First-principles data

formula & space group & functional & result \\
\hline
LaY$_{2}$IrO$_{7}$ & Cmcm, orthorhombic & SevenNet-0 (machine-learned potential) & G$_{VRH}$ 62.07 GPa; Hill-averaged Young's modulus 162.0 GPa; maximum zone-centre vibrational frequency of the computational cell 613.2 1/cm; ν (Hill average) 0.305; longitudinal sound velocity v$_{l}$ (polycrystalline) 5.671 km/s; polycrystalline transverse sound velocity 3.006 km/s \\
In6GaAsP2Sb4 & Cm & PET-MAD-S 1.6+D3(BJ) (machine-learned potential) & G$_{VRH}$ 24.85 GPa; Hill-averaged Young's modulus 64.21 GPa; maximum zone-centre vibrational frequency of the computational cell 319.8 1/cm; mixing energy relative to In$_{6}$GaAs$_{3}$Sb$_{4}$ and In$_{6}$GaP$_{3}$Sb$_{4}$ in the Cm structure -2.872 meV atom⁻¹; ν (Hill average) 0.292; Vickers hardness predicted by an empirical model 3.753 GPa \\
Ru$_{2}$CuAl$_{3}$ & P4/nmm, tetragonal & SevenNet-l3i5 (machine-learned potential) & G$_{VRH}$ 51.14 GPa; Hill-averaged Young's modulus 139.7 GPa; elastic stiffness constant C$_{11}$ 251.3 GPa; elastic stiffness constant C$_{12}$ 133.4 GPa; elastic stiffness constant C$_{13}$ 143.2 GPa; elastic stiffness constant C$_{33}$ 217.1 GPa \\
Y$_{2}$RuFe$_{3}$ & P6$_{3}$/mmc, hexagonal & PET-OMat-S (machine-learned potential) & G$_{VRH}$ 40.35 GPa; Hill-averaged Young's modulus 100.5 GPa; elastic stiffness constant C$_{11}$ 124.3 GPa; elastic stiffness constant C$_{12}$ 44.23 GPa; elastic stiffness constant C$_{13}$ 32.12 GPa; elastic stiffness constant C$_{33}$ 127.8 GPa \\
Fe6PtNi2 & C2/m & PET-OMat-S (machine-learned potential) & G$_{VRH}$ 38.28 GPa; Hill-averaged Young's modulus 106.3 GPa; ν (Hill average) 0.389; longitudinal sound velocity v$_{l}$ (polycrystalline) 4.616 km/s; polycrystalline transverse sound velocity 1.966 km/s; Debye temperature Θ$_{D}$ from the average sound velocity 288.5 K \\
SrCa$_{3}$Ru$_{2}$Ga$_{2}$ & Cm, monoclinic & PET-OMAD-S (machine-learned potential) & G$_{VRH}$ 19.04 GPa; Hill-averaged Young's modulus 49.20 GPa; maximum zone-centre vibrational frequency of the computational cell 269.2 1/cm; mixing energy relative to Sr$_{2}$RuGa and Ca$_{2}$RuGa in the R3m structure -1.016 meV atom⁻¹; ν (Hill average) 0.292; longitudinal sound velocity v$_{l}$ (polycrystalline) 4.054 km/s \\
Pb3GeO8 & P2 & r²SCAN & G$_{VRH}$ 53.49 GPa; Hill-averaged Young's modulus 143.8 GPa; mixing energy relative to PbO$_{2}$ and GeO$_{2}$ in the Pbcn structure 42.12 meV atom⁻¹; ν (Hill average) 0.344; longitudinal sound velocity v$_{l}$ (polycrystalline) 4.982 km/s; polycrystalline transverse sound velocity 2.430 km/s \\
In$_{2}$Ga$_{2}$AlSb$_{5}$ & I-4m2, tetragonal & GGA-PBEsol & G$_{VRH}$ 25.24 GPa; Hill-averaged Young's modulus 64.32 GPa; elastic stiffness constant C$_{11}$ 85.62 GPa; elastic stiffness constant C$_{12}$ 21.26 GPa; elastic stiffness constant C$_{13}$ 35.91 GPa; elastic stiffness constant C$_{33}$ 69.90 GPa \\